First-principles data

At the HSE03 level, a 2D slab of SnHfS2Se2 in Pm (thickness 1 layer) shows a calculated bandgap of 0.00 eV.